Relaxed structures from a DFT study of these cases:
- C on O's site with added H near the interface of amorphous Al2O3 on bixbyite In2O3(001)
- C on O's site near the interface of amorphous Al2O3 on bixbyite In2O3(001)

They can include metastable forms and reference structures, such as a clean host or a free molecule. Learned potentials proposed many of the starting structures, and made any amorphous part.

A periodic cell (Al44CHIn48O137, charge -1), relaxed in r2SCAN:
231
Lattice="10.1571 0 0 0 10.1571 0 0 0 26.5713" pbc="T T T"
O 6.542 4.089 0.051
O 1.958 4.535 0.229
O 3.891 9.479 0.316
In 2.681 7.787 0.94
In 7.882 2.712 1.099
In 0.091 4.964 1.07
In 7.611 7.768 1.145
In 0.219 9.84 1.063
In 5.289 0.585 1.236
In 2.719 2.81 1.198
In 5.365 5.459 1.238
O 9.321 1.253 2.068
O 4.235 4.027 2.126
O 1.2 6.46 2.117
O 6.307 9.106 2.121
O 4.013 6.81 2.306
O 8.737 4.153 2.445
O 1.729 9.18 2.395
O 3.659 1.358 2.496
O 6.799 6.354 2.514
O 9.085 8.671 2.458
O 6.512 1.755 2.586
O 1.361 3.651 2.619
In 7.817 0.133 3.303
In 2.654 5.273 3.27
In 4.93 2.715 3.736
In 10.001 2.694 3.664
In 0.484 7.76 3.659
In 5.523 7.753 3.685
In 2.69 0.175 3.969
In 7.79 5.223 4.057
O 3.66 4.182 4.742
O 4.008 8.729 4.745
O 8.747 1.286 4.825
O 1.371 1.734 4.845
O 6.477 3.672 4.8
O 9.1 6.821 4.803
O 6.812 9.178 4.836
O 1.715 6.362 4.878
O 4.126 1.31 5.195
O 9.235 4.046 5.197
O 6.326 6.417 5.234
O 1.269 9.121 5.186
In 0.088 0.47 6.143
In 7.827 2.725 6.229
In 2.731 2.81 6.186
In 0.151 5.587 6.241
In 2.691 7.775 6.217
In 7.74 7.765 6.227
In 5.268 9.999 6.192
In 5.229 4.89 6.294
H 2.481 0.386 7.05
O 6.452 1.337 7.133
O 1.1 3.975 7.217
O 4.168 6.62 7.17
O 9.184 9.111 7.167
O 1.791 0.967 7.453
O 3.63 9.339 7.544
O 9.214 1.7 7.643
O 7.001 4.126 7.568
O 8.754 6.402 7.579
O 6.415 8.771 7.632
C 4.028 3.67 7.659
O 1.374 6.795 7.673
In 7.771 0.184 8.402
In 2.756 5.203 8.459
In 5.55 2.725 8.758
In 0.435 2.797 8.813
In 4.871 7.824 8.758
In 9.977 7.793 8.759
In 7.778 5.271 9.116
In 2.711 0.159 9.268
O 6.77 1.311 9.939
O 9.086 3.691 9.944
O 6.423 6.855 9.855
O 1.33 8.766 9.938
O 8.729 9.234 9.942
O 3.629 6.42 10.009
O 3.981 1.69 10.077
O 1.658 4.175 10.061
O 1.206 1.399 10.292
O 6.382 4.098 10.353
O 9.202 6.47 10.361
O 4.125 9.121 10.372
In 7.752 2.737 11.304
In 5.241 5.624 11.28
In 2.679 7.809 11.338
In 7.724 7.811 11.284
In 0.1 10.021 11.307
In 5.207 0.544 11.371
In 2.659 2.727 11.367
In 0.115 4.912 11.354
O 4.135 4.057 12.208
O 6.292 9.15 12.267
O 9.181 1.39 12.396
O 1.225 6.447 12.395
O 6.796 6.394 12.633
O 6.427 1.823 12.682
O 8.744 4.131 12.69
O 4.023 6.889 12.733
O 9.088 8.788 12.661
O 1.672 9.222 12.678
O 1.357 3.661 12.812
O 3.603 1.332 12.91
In 2.735 5.285 13.412
In 7.683 0.145 13.454
In 0.388 7.771 13.818
In 9.98 2.747 13.948
In 4.91 2.758 13.879
In 5.516 7.766 13.949
In 7.863 5.338 14.174
In 2.559 0.081 14.305
O 3.836 4.284 14.852
O 8.916 7.008 14.904
O 6.973 8.989 14.918
O 4.15 9.049 15.036
O 1.057 1.428 15.117
O 6.712 3.589 15.105
O 8.676 1.143 15.227
O 5.784 1.263 15.242
O 6.109 6.176 15.289
O 2.129 6.301 15.276
O 9.332 4.183 15.375
O 1.102 8.919 15.472
Al 7.242 2.018 15.801
Al 7.994 8.096 15.974
Al 4.769 0.147 16.117
Al 10.132 0.195 16.118
O 3.336 1.172 16.317
Al 6.017 4.756 16.269
Al 3.054 4.954 16.309
O 1.603 3.889 16.447
Al 1.909 2.104 16.75
Al 0.058 4.798 16.745
Al 1.677 7.337 16.678
O 9.134 9.081 16.951
O 4.632 4.106 17.149
O 0.121 6.529 17.229
O 7.459 4.888 17.406
O 7.066 7.621 17.384
O 0.618 1.098 17.558
O 7.306 2.068 17.569
O 5.577 9.9 17.605
O 2.863 6.149 17.659
O 1.467 8.529 18.041
O 9.763 3.956 18.341
Al 8 3.485 18.419
Al 7.586 6.329 18.415
Al 9.87 8.139 18.377
O 2.447 2.786 18.494
Al 4.167 3.204 18.574
Al 5.854 8.306 18.594
Al 6.519 0.817 18.727
O 4.144 8.017 19.007
Al 0.755 0.71 19.289
O 5.015 1.819 19.388
Al 1.091 3.596 19.374
Al 3.379 6.242 19.409
O 6.196 6.594 19.405
Al 2.597 8.729 19.375
O 8.896 6.959 19.463
O 6.818 9.41 19.619
O 9.744 9.536 19.632
O 6.926 3.911 19.725
O 4.281 4.572 19.67
O 2.456 0.282 19.778
O 7.722 1.448 20.045
O 0.301 2.196 20.183
O 1.877 4.874 20.288
O 2.102 7.325 20.303
Al 5.942 5.313 20.6
Al 8.236 9.836 20.675
Al 3.94 1.022 20.778
Al 6.492 2.569 20.918
O 4.291 6.274 21.222
Al 8.567 6.788 21.265
Al 3.689 4.253 21.431
O 3.108 2.487 21.517
Al 9.267 2.273 21.572
Al 1.659 6.173 21.649
O 5.546 1.224 21.734
O 7.31 5.679 21.731
O 5.449 3.948 21.79
O 7.901 8.373 21.809
O 3.742 9.501 21.764
O 9.167 0.544 22.026
O 10.05 6.12 22.005
O 7.764 2.958 22.102
Al 3.994 7.73 22.199
O 0.155 3.398 22.507
O 2.509 4.688 22.718
Al 1.833 2.86 22.816
O 1.492 0.975 22.923
O 2.398 7.368 22.858
Al 6.938 4.243 23.084
Al 2.933 0 23.191
Al 0.011 0.079 23.401
Al 9.947 4.96 23.407
Al 6.952 8.29 23.356
Al 5.741 1.188 23.48
O 5.223 7.756 23.488
O 0.104 8.572 23.943
O 6.913 10.024 23.979
O 4.115 0.92 24.102
O 6.169 2.739 24.147
O 8.427 4.665 24.169
O 6.122 5.407 24.15
O 7.952 7.357 24.438
O 0.852 5.881 24.549
Al 1.753 7.717 24.541
O 1.677 3.144 24.59
O 2.488 9.367 24.647
O 9.505 1.061 24.775
Al 4.836 6.372 24.882
Al 2.34 4.881 25.118
O 4.121 4.598 25.29
Al 7.476 5.765 25.29
Al 7.939 0.362 25.374
O 3.139 6.823 25.424
Al 9.446 7.765 25.391
Al 0.484 2.257 25.568
Al 5.29 3.293 25.563
Al 3.242 0.488 25.736
O 6.021 6.759 26.273
O 0.883 8.077 26.307
O 8.616 9.153 26.298
O 4.244 2.02 26.396
O 1.609 1.177 26.509
O 6.95 1.199 26.495
O 9.598 3.236 26.53
O 8.795 6.345 26.544

A periodic cell (Al44CHIn48O137, net moment 1 μB), relaxed in r2SCAN:
231
Lattice="10.1571 0 0 0 10.1571 0 0 0 26.5713" pbc="T T T"
O 6.471 4.034 0.123
O 1.956 4.524 0.257
O 3.874 9.484 0.343
In 2.672 7.777 0.935
In 7.863 2.702 1.095
In 0.076 4.976 1.058
In 7.59 7.763 1.13
In 0.203 9.836 1.05
In 5.284 0.584 1.243
In 2.7 2.801 1.235
In 5.334 5.441 1.251
O 9.296 1.246 2.066
O 1.189 6.448 2.126
O 6.3 9.104 2.126
O 4.191 4.048 2.249
O 3.998 6.805 2.327
O 8.722 4.15 2.449
O 1.711 9.173 2.394
O 3.659 1.349 2.543
O 6.781 6.349 2.514
O 9.066 8.666 2.455
O 6.497 1.751 2.618
O 1.368 3.647 2.684
In 7.814 0.123 3.314
In 2.646 5.269 3.305
In 9.942 2.681 3.637
In 0.47 7.77 3.64
In 5.516 7.767 3.669
In 4.915 2.68 3.773
In 2.663 0.144 3.97
In 7.775 5.23 4.045
O 4.003 8.745 4.745
O 8.738 1.268 4.848
O 1.304 1.677 4.764
O 6.428 3.685 4.832
O 9.091 6.824 4.788
O 6.779 9.196 4.849
O 3.652 4.161 4.932
O 1.723 6.367 4.871
O 9.198 4.041 5.207
O 6.315 6.435 5.228
O 1.25 9.11 5.197
O 4.058 1.359 5.283
In 2.543 2.742 6.098
In 0.141 0.484 6.213
In 7.801 2.701 6.213
In 0.127 5.607 6.204
In 2.682 7.789 6.207
In 7.74 7.784 6.21
In 5.221 9.992 6.213
In 5.243 4.904 6.283
O 6.396 1.344 7.155
O 1.167 4.04 7.164
O 4.132 6.488 7.17
O 9.188 9.111 7.168
O 6.888 4.158 7.535
O 3.64 9.227 7.541
O 1.71 1.286 7.553
O 9.123 1.721 7.632
O 8.74 6.388 7.555
O 1.343 6.828 7.637
O 6.409 8.757 7.622
C 3.971 3.595 7.865
H 3.384 2.716 8.158
In 7.771 0.154 8.397
In 2.651 5.287 8.429
In 0.487 2.706 8.76
In 5.697 2.689 8.806
In 4.869 7.804 8.755
In 9.958 7.793 8.766
In 2.68 0.169 9.11
In 7.8 5.262 9.104
O 6.424 6.831 9.838
O 9.12 3.659 9.881
O 1.335 8.763 9.89
O 8.731 9.212 9.939
O 6.828 1.272 9.956
O 4.023 1.7 9.994
O 1.693 4.135 9.989
O 3.63 6.405 9.967
O 1.247 1.367 10.345
O 6.423 4.079 10.336
O 9.21 6.442 10.338
O 4.098 9.146 10.321
In 7.809 2.714 11.311
In 0.147 4.88 11.314
In 5.253 5.61 11.274
In 2.689 7.828 11.31
In 7.732 7.794 11.287
In 0.126 10 11.312
In 5.193 0.524 11.356
In 2.682 2.683 11.354
O 4.147 4.039 12.17
O 6.292 9.133 12.246
O 1.24 6.434 12.347
O 9.195 1.372 12.396
O 6.807 6.369 12.612
O 9.101 8.77 12.649
O 6.432 1.812 12.65
O 8.771 4.125 12.66
O 4.037 6.879 12.69
O 1.686 9.195 12.671
O 1.369 3.649 12.766
O 3.624 1.308 12.876
In 7.683 0.131 13.446
In 2.743 5.276 13.383
In 0.406 7.741 13.808
In 4.928 2.743 13.867
In 10.004 2.736 13.94
In 5.52 7.749 13.94
In 7.875 5.318 14.161
In 2.568 0.065 14.298
O 3.828 4.261 14.819
O 8.923 6.991 14.885
O 6.983 8.966 14.899
O 4.162 9.037 15.016
O 1.069 1.415 15.098
O 6.721 3.575 15.092
O 8.686 1.129 15.216
O 5.803 1.243 15.217
O 2.134 6.294 15.247
O 6.111 6.153 15.264
O 9.342 4.17 15.354
O 1.109 8.906 15.456
Al 7.255 2.004 15.795
Al 8.005 8.079 15.963
Al 4.783 0.135 16.101
Al 10.139 0.18 16.107
O 3.348 1.163 16.286
Al 6.032 4.744 16.263
Al 3.06 4.938 16.287
O 1.607 3.875 16.426
Al 1.921 2.093 16.738
Al 0.063 4.783 16.734
Al 1.682 7.321 16.666
O 9.141 9.067 16.939
O 4.635 4.095 17.126
O 0.125 6.515 17.212
O 7.468 4.877 17.399
O 7.068 7.605 17.369
O 0.631 1.085 17.544
O 7.309 2.062 17.563
O 2.867 6.135 17.638
O 5.584 9.894 17.594
O 1.472 8.514 18.03
O 9.77 3.943 18.329
Al 8.006 3.474 18.419
Al 7.593 6.319 18.409
Al 9.875 8.131 18.369
O 2.455 2.779 18.48
Al 4.176 3.202 18.563
Al 5.861 8.298 18.585
Al 6.521 0.813 18.721
O 4.149 8.005 18.993
Al 0.76 0.704 19.28
O 5.02 1.817 19.385
Al 1.099 3.587 19.365
Al 3.382 6.234 19.394
O 6.207 6.592 19.405
Al 2.602 8.72 19.361
O 8.904 6.949 19.457
O 6.824 9.406 19.609
O 9.749 9.531 19.622
O 6.936 3.909 19.726
O 4.289 4.569 19.659
O 2.463 0.273 19.771
O 7.726 1.447 20.045
O 0.306 2.19 20.177
O 1.885 4.865 20.282
O 2.11 7.32 20.299
Al 5.945 5.312 20.599
Al 8.242 9.832 20.665
Al 3.937 1.019 20.774
Al 6.491 2.565 20.916
O 4.293 6.268 21.219
Al 8.568 6.783 21.258
Al 3.686 4.25 21.422
O 3.104 2.482 21.515
Al 9.262 2.268 21.563
Al 1.662 6.168 21.641
O 5.54 1.223 21.735
O 7.309 5.677 21.74
O 5.447 3.945 21.79
O 7.901 8.37 21.802
O 3.742 9.5 21.776
O 9.171 0.539 22.022
O 10.053 6.118 22.005
O 7.758 2.948 22.11
Al 3.991 7.725 22.195
O 0.15 3.391 22.508
O 2.506 4.681 22.717
Al 1.831 2.86 22.817
O 1.494 0.977 22.941
O 2.399 7.358 22.862
Al 6.934 4.239 23.083
Al 2.938 0.003 23.202
Al 6.944 8.297 23.34
Al 0.009 0.081 23.4
Al 9.951 4.955 23.403
Al 5.735 1.192 23.479
O 5.22 7.746 23.491
O 0.11 8.575 23.948
O 6.904 10.025 23.976
O 4.113 0.927 24.125
O 6.164 2.736 24.165
O 8.428 4.673 24.171
O 6.119 5.396 24.167
O 7.948 7.377 24.433
Al 1.754 7.714 24.537
O 1.666 3.146 24.6
O 0.85 5.877 24.563
O 2.491 9.363 24.658
O 9.496 1.058 24.782
Al 4.83 6.371 24.886
Al 2.328 4.87 25.134
O 4.109 4.599 25.311
Al 7.485 5.8 25.258
Al 7.927 0.358 25.37
O 3.135 6.826 25.445
Al 9.447 7.774 25.387
Al 0.472 2.256 25.572
Al 5.265 3.281 25.571
Al 3.228 0.485 25.749
O 6.02 6.744 26.286
O 0.874 8.079 26.318
O 8.608 9.151 26.299
O 4.218 2.023 26.433
O 1.594 1.179 26.531
O 6.939 1.178 26.508
O 9.59 3.235 26.546
O 8.788 6.346 26.538

A periodic cell (Al44CHIn48O137, net moment 1 μB), relaxed in r2SCAN:
231
Lattice="10.1571 0 0 0 10.1571 0 0 0 26.5713" pbc="T T T"
O 6.524 4.066 0.087
O 1.969 4.542 0.244
O 3.892 9.487 0.329
In 2.689 7.787 0.929
In 7.891 2.714 1.095
In 0.096 4.982 1.054
In 7.609 7.771 1.128
In 0.224 9.841 1.053
In 5.298 0.593 1.229
In 2.719 2.812 1.206
In 5.358 5.452 1.234
O 9.33 1.255 2.075
O 1.208 6.457 2.124
O 6.314 9.113 2.118
O 4.223 4.042 2.182
O 4.018 6.814 2.311
O 1.731 9.179 2.399
O 3.669 1.361 2.513
O 8.755 4.155 2.45
O 6.802 6.354 2.505
O 9.085 8.671 2.457
O 6.519 1.761 2.597
O 1.392 3.651 2.662
In 7.827 0.135 3.293
In 2.67 5.278 3.279
In 0.489 7.765 3.646
In 4.936 2.7 3.738
In 9.995 2.698 3.655
In 5.531 7.771 3.659
In 2.689 0.164 3.963
In 7.803 5.237 4.036
O 8.739 1.293 4.83
O 1.361 1.727 4.84
O 6.463 3.687 4.81
O 3.708 4.214 4.831
O 9.115 6.823 4.803
O 4.016 8.722 4.755
O 6.814 9.195 4.836
O 1.725 6.348 4.881
O 4.112 1.316 5.218
O 9.214 4.046 5.213
O 6.342 6.446 5.211
O 1.273 9.116 5.193
In 0.08 0.467 6.136
In 7.81 2.726 6.225
In 2.694 2.799 6.16
In 5.254 4.927 6.235
In 0.148 5.584 6.233
In 2.698 7.753 6.206
In 7.752 7.778 6.213
In 5.268 9.991 6.189
H 2.481 0.37 7.021
O 6.437 1.347 7.146
O 1.108 3.967 7.215
O 4.172 6.518 7.171
O 9.183 9.111 7.171
O 1.817 0.967 7.437
O 6.867 4.17 7.529
O 3.627 9.273 7.544
O 9.199 1.709 7.633
O 8.744 6.385 7.569
O 6.407 8.762 7.623
O 1.371 6.794 7.664
C 3.939 3.593 7.755
In 7.766 0.175 8.407
In 2.707 5.228 8.479
In 5.571 2.705 8.786
In 0.415 2.792 8.819
In 4.869 7.81 8.759
In 9.965 7.786 8.766
In 7.751 5.28 9.107
In 2.698 0.137 9.262
O 6.771 1.302 9.942
O 9.055 3.7 9.913
O 6.413 6.851 9.854
O 1.322 8.755 9.932
O 8.723 9.226 9.938
O 3.969 1.694 10.04
O 3.622 6.428 9.993
O 1.64 4.166 10.051
O 1.199 1.391 10.276
O 6.371 4.092 10.334
O 9.188 6.465 10.351
O 4.118 9.124 10.366
In 7.749 2.738 11.312
In 5.234 5.621 11.291
In 2.674 7.812 11.348
In 7.717 7.81 11.296
In 0.093 10.017 11.314
In 5.19 0.543 11.378
In 2.649 2.715 11.37
In 0.1 4.914 11.357
O 4.122 4.052 12.191
O 6.285 9.149 12.263
O 9.171 1.391 12.385
O 1.218 6.447 12.386
O 6.791 6.386 12.626
O 6.412 1.825 12.67
O 8.734 4.131 12.68
O 4.02 6.88 12.723
O 9.084 8.787 12.659
O 1.669 9.225 12.67
O 1.34 3.658 12.792
O 3.6 1.325 12.886
In 2.721 5.28 13.411
In 7.672 0.145 13.459
In 0.386 7.768 13.825
In 4.905 2.753 13.886
In 9.974 2.743 13.953
In 5.51 7.759 13.957
In 7.858 5.334 14.179
In 2.555 0.08 14.309
O 3.811 4.262 14.839
O 8.909 7.007 14.897
O 6.971 8.981 14.914
O 4.15 9.049 15.024
O 1.055 1.429 15.109
O 6.707 3.587 15.104
O 8.674 1.145 15.217
O 5.79 1.254 15.227
O 6.096 6.163 15.281
O 2.134 6.304 15.268
O 9.331 4.186 15.366
O 1.101 8.923 15.464
Al 7.241 2.017 15.803
Al 7.997 8.097 15.976
Al 4.772 0.144 16.112
Al 10.134 0.195 16.118
O 3.338 1.173 16.293
Al 6.027 4.754 16.281
Al 3.054 4.947 16.307
O 1.598 3.888 16.44
Al 1.913 2.107 16.748
Al 0.054 4.795 16.745
Al 1.681 7.327 16.683
O 9.135 9.083 16.948
O 4.631 4.105 17.14
O 0.119 6.528 17.221
O 7.468 4.886 17.407
O 7.066 7.614 17.379
O 0.624 1.098 17.555
O 7.304 2.07 17.567
O 5.58 9.901 17.6
O 2.863 6.143 17.656
O 1.469 8.527 18.037
O 9.767 3.954 18.342
Al 8.005 3.48 18.427
Al 7.593 6.328 18.418
Al 9.872 8.143 18.377
O 2.452 2.789 18.488
Al 4.172 3.209 18.574
Al 5.859 8.306 18.593
Al 6.519 0.819 18.726
O 4.148 8.016 19
Al 0.76 0.714 19.289
O 5.017 1.822 19.387
Al 1.098 3.598 19.376
Al 3.39 6.246 19.406
O 6.203 6.598 19.408
Al 2.6 8.73 19.37
O 8.903 6.96 19.463
O 6.823 9.413 19.616
O 9.749 9.54 19.629
O 6.931 3.917 19.728
O 4.288 4.577 19.668
O 2.462 0.283 19.777
O 7.726 1.454 20.041
O 0.308 2.2 20.186
O 1.887 4.869 20.3
O 2.108 7.325 20.301
Al 5.948 5.318 20.604
Al 8.241 9.842 20.671
Al 3.943 1.026 20.777
Al 6.498 2.573 20.919
O 4.297 6.277 21.223
Al 8.573 6.792 21.264
Al 3.691 4.257 21.431
O 3.112 2.489 21.52
Al 9.276 2.278 21.576
Al 1.666 6.178 21.647
O 5.55 1.228 21.735
O 7.315 5.685 21.739
O 5.453 3.952 21.794
O 7.907 8.379 21.807
O 3.749 9.505 21.77
O 9.173 0.548 22.026
O 10.057 6.125 22.009
O 7.77 2.961 22.105
Al 4 7.734 22.199
O 0.163 3.399 22.518
O 2.52 4.689 22.733
Al 1.843 2.864 22.822
O 1.5 0.98 22.934
O 2.406 7.369 22.86
Al 6.944 4.247 23.083
Al 2.942 0.006 23.196
Al 6.955 8.299 23.349
Al 0.017 0.083 23.399
Al 9.957 4.964 23.408
Al 5.745 1.194 23.479
O 5.229 7.755 23.492
O 0.116 8.578 23.947
O 6.915 10.029 23.98
O 4.121 0.928 24.114
O 6.177 2.74 24.157
O 8.435 4.673 24.172
O 6.128 5.404 24.162
O 7.958 7.372 24.437
Al 1.762 7.721 24.537
O 1.688 3.146 24.602
O 0.858 5.886 24.561
O 2.497 9.37 24.654
O 9.51 1.063 24.78
Al 4.843 6.381 24.882
Al 2.346 4.879 25.121
O 4.128 4.608 25.316
Al 7.49 5.786 25.273
Al 7.943 0.363 25.37
O 3.147 6.832 25.434
Al 9.457 7.773 25.386
Al 0.489 2.257 25.568
Al 5.292 3.295 25.565
Al 3.245 0.491 25.739
O 6.032 6.76 26.279
O 0.888 8.084 26.317
O 8.623 9.156 26.299
O 4.245 2.027 26.413
O 1.612 1.181 26.523
O 6.962 1.192 26.506
O 9.611 3.239 26.541
O 8.803 6.348 26.541

A periodic cell (Al44CHIn48O137, charge +1), relaxed in r2SCAN:
231
Lattice="10.1571 0 0 0 10.1571 0 0 0 26.5713" pbc="T T T"
O 6.494 4.016 0.143
O 1.999 4.525 0.258
O 3.902 9.482 0.344
In 2.704 7.77 0.93
In 0.115 4.982 1.029
In 0.243 9.832 1.033
In 7.911 2.7 1.102
In 7.614 7.762 1.095
In 5.313 0.592 1.233
In 2.742 2.797 1.223
In 5.354 5.424 1.245
O 9.357 1.246 2.068
O 1.23 6.427 2.137
O 6.333 9.108 2.096
O 4.221 4.048 2.3
O 4.025 6.791 2.326
O 8.803 4.138 2.446
O 9.092 8.656 2.437
O 1.745 9.175 2.398
O 6.815 6.349 2.488
O 3.686 1.342 2.551
O 6.528 1.745 2.626
O 1.434 3.627 2.683
In 7.855 0.122 3.273
In 2.682 5.23 3.335
In 0.503 7.766 3.61
In 5.534 7.791 3.604
In 10.053 2.663 3.653
In 4.928 2.65 3.791
In 2.666 0.17 3.99
In 7.848 5.244 3.981
O 8.795 1.265 4.809
O 6.486 3.715 4.761
O 9.133 6.815 4.783
O 4.018 8.698 4.751
O 6.816 9.201 4.815
O 1.405 1.73 4.89
O 1.754 6.33 4.881
O 3.699 4.084 5.063
O 9.25 4.039 5.205
O 6.345 6.495 5.175
O 1.252 9.097 5.179
O 4.119 1.297 5.294
In 7.837 2.7 6.117
In 5.297 4.987 6.126
In 0.132 0.482 6.177
In 0.151 5.586 6.198
In 2.679 7.758 6.175
In 7.772 7.796 6.166
In 5.249 9.932 6.179
In 2.753 2.616 6.427
O 6.474 1.308 7.05
O 9.164 9.126 7.161
O 1.254 4.091 7.262
O 4.049 6.261 7.266
O 6.832 4.223 7.444
O 8.722 6.38 7.544
O 3.618 9.142 7.536
O 1.546 1.172 7.602
O 9.062 1.771 7.633
O 1.28 6.914 7.611
O 6.384 8.717 7.603
In 7.757 0.142 8.369
C 3.839 2.871 8.473
In 2.448 5.399 8.53
In 5.917 2.709 8.636
In 0.435 2.704 8.777
In 4.829 7.795 8.753
In 9.884 7.813 8.768
H 3.8 3.864 8.961
In 2.524 0.084 9.065
In 7.759 5.302 9.095
O 3.606 1.911 9.593
O 6.711 1.247 9.933
O 9.051 3.673 9.87
O 6.361 6.847 9.851
O 1.261 8.727 9.932
O 8.664 9.227 9.943
O 1.586 4.191 10.046
O 3.567 6.467 9.982
O 6.405 4.097 10.296
O 9.145 6.467 10.343
O 4.019 9.272 10.307
O 1.129 1.366 10.387
In 5.166 0.536 11.346
In 7.758 2.733 11.312
In 5.211 5.599 11.278
In 7.674 7.805 11.31
In 0.045 10.004 11.346
In 2.543 2.691 11.372
In 0.053 4.913 11.357
In 2.65 7.869 11.358
O 4.07 4.028 12.116
O 6.235 9.139 12.251
O 9.1 1.381 12.41
O 1.187 6.455 12.362
O 6.357 1.833 12.609
O 6.756 6.363 12.615
O 8.7 4.13 12.67
O 3.998 6.876 12.683
O 9.043 8.773 12.667
O 1.633 9.221 12.682
O 3.588 1.307 12.753
O 1.29 3.664 12.794
In 2.685 5.281 13.382
In 7.613 0.139 13.474
In 0.36 7.75 13.834
In 4.881 2.747 13.852
In 9.938 2.731 13.964
In 5.477 7.731 13.957
In 7.827 5.322 14.182
In 2.534 0.076 14.298
O 3.766 4.23 14.788
O 8.878 6.992 14.888
O 6.938 8.952 14.91
O 4.132 9.051 14.983
O 1.038 1.416 15.084
O 6.679 3.573 15.088
O 8.654 1.132 15.218
O 5.794 1.227 15.163
O 2.131 6.3 15.245
O 6.052 6.135 15.269
O 9.299 4.176 15.36
O 1.086 8.914 15.454
Al 7.221 2.01 15.794
Al 7.981 8.087 15.975
Al 4.772 0.132 16.079
Al 10.122 0.178 16.112
O 3.337 1.178 16.224
Al 6.019 4.738 16.288
Al 3.04 4.926 16.28
O 1.577 3.874 16.41
Al 1.907 2.099 16.73
Al 0.035 4.777 16.739
Al 1.673 7.301 16.68
O 9.121 9.071 16.94
O 4.605 4.081 17.107
O 0.106 6.511 17.199
O 7.457 4.87 17.402
O 7.05 7.591 17.368
O 0.629 1.081 17.538
O 7.272 2.068 17.552
O 2.848 6.117 17.637
O 5.569 9.894 17.574
O 1.462 8.507 18.026
O 9.759 3.936 18.33
Al 7.996 3.459 18.428
Al 7.589 6.314 18.417
Al 9.865 8.135 18.372
O 2.445 2.78 18.461
Al 4.165 3.2 18.564
Al 5.85 8.292 18.584
Al 6.5 0.811 18.715
O 4.138 7.995 18.975
Al 0.76 0.706 19.28
O 5.004 1.808 19.371
Al 1.096 3.59 19.365
Al 3.372 6.225 19.394
O 6.205 6.595 19.41
Al 2.597 8.716 19.359
O 8.904 6.949 19.454
O 6.812 9.407 19.6
O 9.743 9.536 19.613
O 6.928 3.915 19.725
O 4.29 4.567 19.655
O 2.461 0.269 19.766
O 7.718 1.452 20.018
O 0.31 2.192 20.177
O 1.888 4.865 20.279
O 2.107 7.317 20.295
Al 5.948 5.317 20.605
Al 8.236 9.839 20.656
Al 3.943 1.015 20.771
Al 6.503 2.569 20.916
O 4.297 6.265 21.216
Al 8.579 6.785 21.261
Al 3.699 4.247 21.424
O 3.115 2.48 21.51
Al 9.288 2.273 21.577
Al 1.673 6.17 21.642
O 5.553 1.225 21.728
O 7.319 5.68 21.74
O 5.458 3.946 21.793
O 7.909 8.376 21.794
O 3.756 9.498 21.769
O 9.178 0.541 22.014
O 10.065 6.119 22.008
O 7.778 2.953 22.098
Al 4.008 7.723 22.194
O 0.174 3.389 22.519
O 2.523 4.679 22.72
Al 1.855 2.855 22.82
O 1.511 0.972 22.936
O 2.417 7.355 22.86
Al 6.955 4.24 23.078
Al 2.954 0 23.199
Al 6.959 8.302 23.336
Al 0.024 0.077 23.387
Al 9.975 4.956 23.405
Al 5.751 1.192 23.472
O 5.238 7.743 23.489
O 0.137 8.573 23.943
O 6.92 10.027 23.976
O 4.129 0.929 24.121
O 6.193 2.731 24.162
O 8.449 4.671 24.166
O 6.141 5.391 24.169
O 7.97 7.382 24.425
Al 1.782 7.71 24.534
O 1.704 3.14 24.603
O 0.874 5.873 24.567
O 2.519 9.356 24.657
O 9.521 1.057 24.774
Al 4.856 6.372 24.884
Al 2.36 4.865 25.128
Al 7.514 5.804 25.244
O 4.142 4.597 25.325
Al 7.951 0.362 25.362
O 3.162 6.822 25.442
Al 9.475 7.775 25.375
Al 0.502 2.249 25.563
Al 5.301 3.279 25.569
Al 3.255 0.477 25.743
O 6.048 6.738 26.285
O 0.901 8.073 26.32
O 8.638 9.152 26.288
O 4.253 2.019 26.434
O 1.626 1.174 26.526
O 6.98 1.178 26.518
O 9.625 3.234 26.538
O 8.819 6.343 26.523
